Calculated properties

Q: What does r2SCAN+SOC give for Br₆In₂Pb in R3?
A: The r2SCAN Eg w/ SOC is 2.15 eV.

Q: What does r2SCAN+SOC give for CuS₃SrY in Pnma?
A: The r2SCAN Eg w/ SOC is 1.53 eV.

Q: What does r2SCAN+SOC give for TlBa2PaO6 in C2/m?
A: The r2SCAN Eg w/ SOC is 2.71 eV.

Q: What does r2SCAN+SOC give for CdCl₈Pb₂Sn in P2/m?
A: The r2SCAN Eg w/ SOC is 2.65 eV.

Q: What does r2SCAN+SOC give for Cd₂O₆TeTl₂ in C2/m?
A: The r2SCAN Eg w/ SOC is 1.52 eV.

Q: What does r2SCAN+SOC give for C₇H₇NS₄W in P-1?
A: The r2SCAN Eg w/ SOC is 1.58 eV.

Task: estimate the r2SCAN+SOC result for BaTaH7 in P21.
Answer: r2SCAN Eg w/ SOC 1.46 eV

Q: What does r2SCAN+SOC give for B₂Be₂CaFNaO₆ in Cc?
A: The r2SCAN Eg w/ SOC is 5.83 eV.

Task: estimate the r2SCAN+SOC result for C13H15F3N2OS in P21.
Answer: r2SCAN Eg w/ SOC 3.95 eV

Task: estimate the r2SCAN+SOC result for Br₅NaTl₄ in Immm.
Answer: r2SCAN Eg w/ SOC 2.14 eV

Q: What does r2SCAN+SOC give for Cd₂OS in Pnma?
A: The r2SCAN Eg w/ SOC is 0.54 eV.

Task: estimate the r2SCAN+SOC result for H₈O₈P₂ in Pccn.
Answer: r2SCAN Eg w/ SOC 6.45 eV